Simulation summary

At the PBEsol level, trigonal MgSiAs₂ (P3m1, #156) shows an elastic stiffness constant C13 of 34.71 GPa, an elastic stiffness constant C33 of 112.6 GPa, an elastic stiffness constant C44 of 13.80 GPa, a νH of 0.405, a speed of sound (longitudinal, polycrystalline) of 4.408 km s⁻¹ and an aggregate shear-wave velocity VS of 1.764 km s⁻¹. According to PBEsol, the (112̄0) facet of trigonal Al₂GaCu₂ (P3m1, #156) (slab thickness = 6.2 Å) has a workfunction of 4.55 eV.